formula & functional & remark & VBO (film − the substrate) [eV] & CBO (film − the substrate) [eV] \\
\hline
hexagonal CuAlO$_{2}$(10$\bar{1}$0)/stannite Ag$_{2}$ZnSnS$_{4}$(001) heterojunction & r2SCAN+rVV10 with HSE06 band edges & - & -1.34 & 0.842 \\
monoclinic La$_{2}$Si$_{2}$O$_{7}$(011)/cubic SiGe(110) heterojunction & r2SCAN+rVV10 with HSE06 band edges & - & -2.38 & 3.56 \\
tetragonal LiOH(001)/anti-Ruddlesden–Popper Ca$_{4}$Bi$_{2}$O(001) heterojunction & r2SCAN+rVV10 with HSE06 band edges & - & -5.70 & -0.433 \\
R-3m Sb2Te3(0001) on P21/c Ba2Bi2O5(10-1) & r2SCAN+rVV10 with HSE06 band edges & - & 0.307 & -2.21 \\
cubic MgS(100)/orthorhombic antiperovskite Ba$_{3}$GeO(010) heterojunction & r2SCAN+rVV10 with HSE06 band edges & - & -2.80 & 0.457 \\
orthorhombic AlInN$_{2}$(100) [wurtzite (11-20)]/rhombohedral B$_{6}$P(01$\bar{1}$2) heterojunction & r2SCAN+rVV10 with HSE06 band edges & - & -0.904 & -1.59 \\
tetragonal BaO$_{2}$(001)/cubic LaAlO$_{3}$(100) heterojunction & r2SCAN+rVV10 with HSE06 band edges & - & 0.377 & -0.634 \\
orthorhombic ZnSb(100)/c-BN(100) heterojunction & r2SCAN+rVV10 with HSE06 band edges & - & 2.04 & -3.09 \\
orthorhombic AlGaN$_{2}$(100) [wurtzite (11-20)]/orthorhombic antiperovskite Ba$_{3}$GeO(010) heterojunction & r2SCAN+rVV10 with HSE06 band edges & - & -3.34 & 0.466 \\
hexagonal K$_{3}$P(0001)/hexagonal MoSe$_{2}$(0001) heterojunction & r2SCAN+rVV10 with HSE06 band edges & - & 0.706 & 0.178 \\
P21/c Ag2SiS3(10-1) on P3m1 CuScS2(11-20) & r2SCAN+rVV10 with HSE06 band edges & - & -0.440 & 0.219 \\
zircon-type TbAsO$_{4}$(110)/orthorhombic InGaN$_{2}$(100) [wurtzite (11-20)] heterojunction & r2SCAN+rVV10 with HSE06 band edges & 4f levels left out & -2.22 & 2.18 \\
P63/mmc BN(0001) on I-42d CuInS2(110), fit 2 & r2SCAN+rVV10 with HSE06 band edges & - & -1.44 & 2.89 \\
orthorhombic SiS$_{2}$(110)/cubic HfO$_{2}$(110) heterojunction, coincidence cell 2 & r2SCAN+rVV10 with HSE06 band edges & - & -0.917 & -2.47 \\
tetragonal Ag$_{2}$BaGeS$_{4}$(001)/SiC(100) (F$\bar{4}$3m) heterojunction & r2SCAN+rVV10 with HSE06 band edges & - & 0.957 & 0.359 \\
antiperovskite K$_{3}$OI(100)/cubic Si(100) heterojunction & r2SCAN+rVV10 with HSE06 band edges & - & -1.76 & -0.523 \\
cubic SrCl$_{2}$(110)/tetragonal ZnSiAs$_{2}$(110) heterojunction & r2SCAN+rVV10 with HSE06 band edges & - & -3.40 & 1.56 \\
orthorhombic Rb$_{2}$PtS$_{2}$(001)/cubic AlAs(100) heterojunction, coincidence cell 2 & r2SCAN+rVV10 with HSE06 band edges & - & 0.954 & 1.38 \\
tetragonal ZrO$_{2}$(101)/cubic BeSe(111)B heterojunction, coincidence cell 4 & r2SCAN+rVV10 with HSE06 band edges & - & -2.05 & 0.308 \\
P63/m AcCl3(10-10) on P63/mmc WSe2(0001) & r2SCAN+rVV10 with HSE06 band edges & - & -3.52 & 1.34 \\
zinc-blende ZnTe(110)/wolframite InNbO$_{4}$(110) heterojunction & r2SCAN+rVV10 with HSE06 band edges & - & 2.74 & -0.0945 \\
cubic ZnS(111)B/A-type Nd$_{2}$O$_{3}$(0001) heterojunction, coincidence cell 2 & r2SCAN+rVV10 with HSE06 band edges & 4f levels left out & 0.621 & -1.25 \\
F-43m ScPtSb(110) on F-43m GaAs(110) & r2SCAN+rVV10 with HSE06 band edges & - & 0.719 & 0.190 \\
R-3m KLaTe2(10-14) on I-42d CuInS2(101) & r2SCAN+rVV10 with HSE06 band edges & - & -0.296 & 0.475 \\
orthorhombic BaH$_{2}$(001)/zinc-blende AlSb(110) heterojunction & r2SCAN+rVV10 with HSE06 band edges & - & -1.63 & 0.697 \\
P43212 ZnP2(001) on Fd-3m Si(100) & r2SCAN+rVV10 with HSE06 band edges & - & -0.587 & 0.422 \\
rhombohedral NaTlO$_{2}$(10$\bar{1}$4)/rhombohedral BaTiO$_{3}$(11$\bar{2}$0) heterojunction, coincidence cell 2 & r2SCAN+rVV10 with HSE06 band edges & - & -0.452 & -2.29 \\
rhombohedral KErTe$_{2}$(10$\bar{1}$4)/cubic CdSe(110) heterojunction & r2SCAN+rVV10 with HSE06 band edges & 4f levels left out & 1.08 & 1.33 \\
trigonal Si$_{3}$N$_{4}$(10$\bar{1}$0)/cubic CeO$_{2}$(110) heterojunction & r2SCAN+rVV10 with HSE06 band edges & - & 1.80 & 4.46 \\
tetragonal XeF$_{2}$(211)/trigonal SiO$_{2}$(01$\bar{1}$1) heterojunction, coincidence cell 2 & r2SCAN+rVV10 with HSE06 band edges & - & 1.00 & -2.98 \\
cubic PbS(100)/matlockite-type PbBrF(001) heterojunction, coincidence cell 2 & r2SCAN+rVV10 with HSE06 band edges & - & 3.31 & 0.494 \\
tetragonal AlGaAs$_{2}$(100) [zincblende (110)]/rock-salt TmN(100) heterojunction & r2SCAN+rVV10 with HSE06 band edges & 4f levels left out & 0.657 & 1.47 \\